Calculated properties

## amorphous InGaZnO4 of low density (4.75 g/cm³), O atom (bonded to 3 In and 1 Zn; 3.38 Å from the defect) at an O vacancy holding one H (charge -1; as H on metal; the missing O was bonded to 1 In, 1 Ga and 1 Zn; nearest metals In at 1.7 Å, Zn at 1.8 Å, Ga at 2.3 Å, In at 3.7 Å and In at 4.2 Å)
HSE06 on r²SCAN geometries results
remark: such values missed their lab check; a learned potential made the glass; metals trap two of the electrons, and in HSE06 such forms are almost never as stable as charge +1
¹⁷O quadrupole coupling C_Q (eQV_zz/h): 2.52 MHz